| Crystal | Symmetry | Case | Theory | Remark | K0 [GPa] |
|---|---|---|---|---|---|
| TeSbCl | P3m1 | - | rev-vdW-DF2 | - | 25 |
| tetragonal Hf1 Sn4 Ti1 Zr4 | P4/m | - | PET-OMat-S (machine-learned potential) | - | 106 |
| tetragonal Fe1 Hf1 Mn1 Si2 | I-4m2 | - | PET-OMat-S (machine-learned potential) | - | 171 |
| tetragonal Bi1 Ca4 Cl1 S2 | I4/mmm | - | DFT-r2SCAN | - | 46 |
| CsRb3Gd4O8 | R-3m | - | DFT-r2SCAN | - | 83 |
| Fe3PtNi4 | C2/m | - | PET-OMat-S (machine-learned potential) | - | 167 |
| tetragonal Be1 O2 Zn1 | I-42d | - | MACE-MPA-0 (machine-learned potential) | - | 155 |
| orthorhombic F1 N1 O1 | P212121 | - | r²SCAN+D3(BJ) | doubtful: it relaxed to a cell whose proportions differ from the given one's by over 8% | 9 |
| tetragonal Sr3 Tl1 | P4/mmm | in the Sr3Al lattice | PET-OMat-S (machine-learned potential) | - | 17 |
| cubic Cu3 Ga8 Ir1 | Pm-3m | - | PET-OMat-S (machine-learned potential) | - | 79 |
| tetragonal Ga1 Ni3 | I4/mmm | - | DFT-r2SCAN | - | 205 |
| cubic Pt1 W3 | Pm-3n | - | PET-OMat-S (machine-learned potential) | - | 283 |